At the DFT-r2SCAN level, antimony-121 Mössbauer spectra of Ac1 Cd1 O1 Sb1 [P4/nmm] shows a δ(Sb) relative to InSb of 0.46 mm/s, a Sb quadrupole interaction eQV_zz of -3.45 mm/s, a zz component of the Sb electric-field-gradient tensor in its principal axis system of 7.86 ×10²¹ V/m² and an EFG asymmetry (Sb) of 0.00. According to DFT-r2SCAN, antimony-121 Mössbauer spectra of Ba1 Ni4 Sb2 [R-3m] has a δ(Sb) relative to InSb of 1.84 mm/s, a Sb quadrupole interaction eQV_zz of 4.20 mm/s, a zz component of the Sb electric-field-gradient tensor in its principal axis system of -9.58 ×10²¹ V/m² and an EFG asymmetry (Sb) of 0.00. According to r2SCAN+rVV10, antimony-121 Mössbauer spectra of Ca1 Sb1 Sc1 [P4/nmm] has a δ(Sb) relative to InSb of 1.86 mm/s, a Sb quadrupole interaction eQV_zz of -1.86 mm/s, a zz component of the Sb electric-field-gradient tensor in its principal axis system of 4.24 ×10²¹ V/m² and an EFG asymmetry (Sb) of 0.28. According to DFT-r2SCAN, the 121Sb Mössbauer spectrum of U2SbN2 [I4/mmm] has a δ(Sb) relative to InSb of 0.65 mm/s, a Sb quadrupole interaction eQV_zz of 1.02 mm/s, a zz component of the Sb electric-field-gradient tensor in its principal axis system of -2.34 ×10²¹ V/m² and an EFG asymmetry (Sb) of 0.89. According to r2SCAN+rVV10, antimony-121 Mössbauer spectra of Au1 Ca6 Sb2 [P-62m] has a δ(Sb) relative to InSb of 1.48 mm/s, a Sb quadrupole interaction eQV_zz of -0.32 mm/s, a zz component of the Sb electric-field-gradient tensor in its principal axis system of 0.73 ×10²¹ V/m² and an EFG asymmetry (Sb) of 0.00. At the r2SCAN+rVV10 level, antimony-121 Mössbauer spectra of Cs1 Cu1 K4 Sb2 [R-3m] shows a δ(Sb) relative to InSb of 1.24 mm/s, a Sb quadrupole interaction eQV_zz of -0.50 mm/s, a zz component of the Sb electric-field-gradient tensor in its principal axis system of 1.15 ×10²¹ V/m² and an EFG asymmetry (Sb) of 0.00. According to r2SCAN+rVV10, antimony-121 Mössbauer spectra of Au1 Cl6 Na2 Sb1 [P1] has a δ(Sb) relative to InSb of -9.43 mm/s, a Sb quadrupole interaction eQV_zz of -2.51 mm/s, a zz component of the Sb electric-field-gradient tensor in its principal axis system of 5.72 ×10²¹ V/m² and an EFG asymmetry (Sb) of 0.83. According to r2SCAN+rVV10, antimony-121 Mössbauer spectra of Ca1 F12 Sb2 [P-1] has a δ(Sb) relative to InSb of 9.91 mm/s, a Sb quadrupole interaction eQV_zz of -1.80 mm/s, a zz component of the Sb electric-field-gradient tensor in its principal axis system of 4.11 ×10²¹ V/m² and an EFG asymmetry (Sb) of 0.23. At the DFT-r2SCAN level, antimony-121 Mössbauer spectra of Ba2 Er1 O6 Sb1 [Fm-3m] shows a δ(Sb) relative to InSb of 8.43 mm/s and a Sb quadrupole interaction eQV_zz of 0.00 mm/s. At the DFT-r2SCAN level, antimony-121 Mössbauer spectra of Pd6 Sb1 Zn1 [P4/mmm] shows a δ(Sb) relative to InSb of 0.46 mm/s, a Sb quadrupole interaction eQV_zz of -0.36 mm/s, a zz component of the Sb electric-field-gradient tensor in its principal axis system of 0.82 ×10²¹ V/m² and an EFG asymmetry (Sb) of 0.00. At the DFT-r2SCAN level, the 121Sb Mössbauer spectrum of Ti10Al3Sb3 [P-62m] shows a δ(Sb) relative to InSb of 2.27 mm/s, a Sb quadrupole interaction eQV_zz of 5.02 mm/s, a zz component of the Sb electric-field-gradient tensor in its principal axis system of -11.4 ×10²¹ V/m² and an EFG asymmetry (Sb) of 0.90. At the DFT-r2SCAN level, antimony-121 Mössbauer spectra of Bi1 Sb1 Ti6 [Amm2] shows a δ(Sb) relative to InSb of 2.75 mm/s, a Sb quadrupole interaction eQV_zz of -1.51 mm/s, a zz component of the Sb electric-field-gradient tensor in its principal axis system of 3.45 ×10²¹ V/m² and an EFG asymmetry (Sb) of 0.30. According to DFT-r2SCAN, antimony-121 Mössbauer spectra of Ge1 Sb2 Ti5 [I4/mcm] has a δ(Sb) relative to InSb of 2.30 mm/s, a Sb quadrupole interaction eQV_zz of -5.80 mm/s, a zz component of the Sb electric-field-gradient tensor in its principal axis system of 13.2 ×10²¹ V/m² and an EFG asymmetry (Sb) of 0.71. According to DFT-r2SCAN, antimony-121 Mössbauer spectra of Ga1 Sb1 Y2 Zr2 [I4mm] has a δ(Sb) relative to InSb of 1.98 mm/s, a Sb quadrupole interaction eQV_zz of -0.70 mm/s, a zz component of the Sb electric-field-gradient tensor in its principal axis system of 1.60 ×10²¹ V/m² and an EFG asymmetry (Sb) of 0.00. According to DFT-r2SCAN, antimony-121 Mössbauer spectra of Li2 Sb1 Tl1 [Fm-3m] has a δ(Sb) relative to InSb of 0.07 mm/s and a Sb quadrupole interaction eQV_zz of 0.00 mm/s. According to DFT-r2SCAN, the 121Sb Mössbauer spectrum of Pt3Sb [Cmmm] has a δ(Sb) relative to InSb of -0.03 mm/s, a Sb quadrupole interaction eQV_zz of 1.74 mm/s, a zz component of the Sb electric-field-gradient tensor in its principal axis system of -3.97 ×10²¹ V/m² and an EFG asymmetry (Sb) of 0.24. At the DFT-r2SCAN level, antimony-121 Mössbauer spectra of La7 Sb1 [Fm-3m] shows a δ(Sb) relative to InSb of 1.39 mm/s and a Sb quadrupole interaction eQV_zz of 0.00 mm/s. According to DFT-r2SCAN, antimony-121 Mössbauer spectra of Cu1 S3 Sb1 Sr1 [P21/m] has a δ(Sb) relative to InSb of -9.19 mm/s, a Sb quadrupole interaction eQV_zz of 2.32 mm/s, a zz component of the Sb electric-field-gradient tensor in its principal axis system of -5.29 ×10²¹ V/m² and an EFG asymmetry (Sb) of 0.23. According to r2SCAN+rVV10, antimony-121 Mössbauer spectra of Ba2 Bi1 Pd6 Sb1 [C2/m] has a δ(Sb) relative to InSb of 2.33 mm/s, a Sb quadrupole interaction eQV_zz of -4.74 mm/s, a zz component of the Sb electric-field-gradient tensor in its principal axis system of 10.8 ×10²¹ V/m² and an EFG asymmetry (Sb) of 0.01. According to r2SCAN+rVV10, antimony-121 Mössbauer spectra of Ca1 In2 Sb2 [P63/mmc] has a δ(Sb) relative to InSb of 0.88 mm/s, a Sb quadrupole interaction eQV_zz of 3.51 mm/s, a zz component of the Sb electric-field-gradient tensor in its principal axis system of -8.01 ×10²¹ V/m² and an EFG asymmetry (Sb) of 0.00. According to DFT-r2SCAN, antimony-121 Mössbauer spectra of P1 Pd5 Sb1 [P4/mmm] has a δ(Sb) relative to InSb of 0.83 mm/s, a Sb quadrupole interaction eQV_zz of -2.27 mm/s, a zz component of the Sb electric-field-gradient tensor in its principal axis system of 5.18 ×10²¹ V/m² and an EFG asymmetry (Sb) of 0.00. At the DFT-r2SCAN level, antimony-121 Mössbauer spectra of Nb2 O6 Sb1 [C2/c] shows a δ(Sb) relative to InSb of -5.00 mm/s, a Sb quadrupole interaction eQV_zz of 15.50 mm/s, a zz component of the Sb electric-field-gradient tensor in its principal axis system of -35.4 ×10²¹ V/m² and an EFG asymmetry (Sb) of 0.42. According to DFT-r2SCAN, antimony-121 Mössbauer spectra of Ni1 Pt1 Sb1 [P21/m] has a δ(Sb) relative to InSb of 1.88 mm/s, a Sb quadrupole interaction eQV_zz of 2.23 mm/s, a zz component of the Sb electric-field-gradient tensor in its principal axis system of -5.09 ×10²¹ V/m² and an EFG asymmetry (Sb) of 0.54. At the DFT-r2SCAN level, the 121Sb Mössbauer spectrum of HfZr2Ni4Bi2Sb2 [I-42m] shows a δ(Sb) relative to InSb of 2.18 mm/s, a Sb quadrupole interaction eQV_zz of 2.65 mm/s, a zz component of the Sb electric-field-gradient tensor in its principal axis system of -6.05 ×10²¹ V/m² and an EFG asymmetry (Sb) of 0.83. At the DFT-r2SCAN level, antimony-121 Mössbauer spectra of Ag2 As1 Sb1 Se4 [Imma] shows a δ(Sb) relative to InSb of -7.42 mm/s, a Sb quadrupole interaction eQV_zz of 0.30 mm/s, a zz component of the Sb electric-field-gradient tensor in its principal axis system of -0.69 ×10²¹ V/m² and an EFG asymmetry (Sb) of 0.15. According to r2SCAN+rVV10, the 121Sb Mössbauer spectrum of K3Sc2SbTe6 [C2/m] has a δ(Sb) relative to InSb of -6.97 mm/s, a Sb quadrupole interaction eQV_zz of 1.40 mm/s, a zz component of the Sb electric-field-gradient tensor in its principal axis system of -3.20 ×10²¹ V/m² and an EFG asymmetry (Sb) of 0.02. At the r2SCAN+rVV10 level, antimony-121 Mössbauer spectra of Ba2 Bi3 Sb2 [C2/m] shows a δ(Sb) relative to InSb of -1.66 mm/s, a Sb quadrupole interaction eQV_zz of 10.36 mm/s, a zz component of the Sb electric-field-gradient tensor in its principal axis system of -23.6 ×10²¹ V/m² and an EFG asymmetry (Sb) of 0.88. According to DFT-r2SCAN, antimony-121 Mössbauer spectra of Ni3 Pt4 Sb1 [I4/mmm] has a δ(Sb) relative to InSb of 1.93 mm/s, a Sb quadrupole interaction eQV_zz of 0.52 mm/s, a zz component of the Sb electric-field-gradient tensor in its principal axis system of -1.18 ×10²¹ V/m² and an EFG asymmetry (Sb) of 0.00. At the r2SCAN+rVV10 level, antimony-121 Mössbauer spectra of Bi1 I3 Pb6 Sb2 [C2/m] shows a δ(Sb) relative to InSb of 0.14 mm/s, a Sb quadrupole interaction eQV_zz of 2.05 mm/s, a zz component of the Sb electric-field-gradient tensor in its principal axis system of -4.68 ×10²¹ V/m² and an EFG asymmetry (Sb) of 0.01. According to DFT-r2SCAN, antimony-121 Mössbauer spectra of Pd1 Rh1 Sb1 Sn1 Sr1 [P4/nmm] has a δ(Sb) relative to InSb of 1.78 mm/s, a Sb quadrupole interaction eQV_zz of 0.84 mm/s, a zz component of the Sb electric-field-gradient tensor in its principal axis system of -1.91 ×10²¹ V/m² and an EFG asymmetry (Sb) of 0.00. According to DFT-r2SCAN, the 121Sb Mössbauer spectrum of CuAu7Ga2Sb2 [I4/mmm] has a δ(Sb) relative to InSb of -2.46 mm/s, a Sb quadrupole interaction eQV_zz of 2.29 mm/s, a zz component of the Sb electric-field-gradient tensor in its principal axis system of -5.22 ×10²¹ V/m² and an EFG asymmetry (Sb) of 0.02. According to r2SCAN+rVV10, antimony-121 Mössbauer spectra of Sb3 Te1 Y4 [Pm-3m] has a δ(Sb) relative to InSb of 1.60 mm/s, a Sb quadrupole interaction eQV_zz of 0.85 mm/s, a zz component of the Sb electric-field-gradient tensor in its principal axis system of -1.94 ×10²¹ V/m² and an EFG asymmetry (Sb) of 0.00.